DFT results

A (001)-oriented surface of Th₂LaCsO₆ (P2₁/m, No. 11) was studied in HSE06, as a correction to r2SCAN, where its ionisation energy by HSE06 at the most stable face equals 2.75 eV and its electron affinity by HSE06 equals -1.70 eV.
cubic perovskite NbSrO₃ (temperature: 1600) was studied in PET-MAD, where its difference between the largest and the smallest expansion along the cell's axes, from 300 K to 1600 K, in dynamics under a universal potential equals 0.0 10⁻⁶/K.
Hg₂SO₃F₄ (P2₁/c, No. 14) was studied in HSE06+D3, where its volume equals 13.9 Å³/atom.
La₂Lu₁₀Mg₉Ga₄Ge₅Ta₂O₄₈ (I4̄, No. 82) was studied in HSEsol, where its net moment equals 0.00 μB/atom.
Within HSEsol, In₂Be₁₅Mg₇Te₂₄ (P1, No. 1) (non-spin-polarized) is found to have a volume of 25.8 Å³/atom.
Within DD-r2SCANH with spin-orbit coupling, K12Hg2BiTe5 (R3m) is found to have a computed band gap of 1.77 eV.
Within r²SCAN, Y2GeO5 (C2/c) (remark: or more) is found to have a hole mass in the heaviest direction of 50 mₑ.
KCaAu2As2 (P-3m1) was studied in r²SCAN, where its energy of formation equals -0.75 eV/atom.
The (100) surface of Mn2FeN3 (C2/c) was studied in r²SCAN, where its surface energy equals 1.22 J/m2.
Within r2SCAN+rVV10, PbRbBr₃ (Cmcm, No. 63) is found to have a net moment of 0.00 μB/atom.
A neutral oxygen vacancy in ZnCaOS (P6₃mc, No. 186) (in the oxygen-rich limit) was studied in r²SCAN, where its defect formation energy equals 5.09 eV.
LaBr₂ (P3̄m1, No. 164) was studied in r2SCAN+rVV10, where its shear modulus equals 11 GPa and its Young's modulus equals 27 GPa.
Within r²SCAN, Ta₃HfCu₃O₁₂ (R3̄, No. 148) (remark: the magnetic order is undecided) is found to have a largest atomic moment of 0.50 μB, a magnetisation of 0.11 T, a size of the spin polarisation at Fermi level of 100 % and a lead of parallel spins over the best other order of 2 meV per magnetic atom.
Within r²SCAN, BaGe (P2₁/c, No. 14) is found to have a net moment of 0.00 μB/atom.
CaHg2Cd2O4(OH)Cl (C2/m) was studied in r2SCAN+rVV10, where its energy of formation equals -1.33 eV/atom.
Within r²SCAN, a neutral aluminum vacancy in Al₂PdNi₅ (P4/mmm, No. 123) is found to have a change of the net moment by a vacancy of 1.59 μB.